DFT results

Calculations on CrV$_{4}$C$_{4}$ (space group I4/m) with r²SCAN yield a mean atomic volume of 9.9 Å³ per atom.
Calculations on TaCu$_{3}$Te$_{4}$ (space group Pc) with r²SCAN yield a mean atomic volume of 24.5 Å³ per atom.